Simulation summary

According to PBEsol, HfIn in Pnma has an average volume per atom of 21.9 Å^3/atom.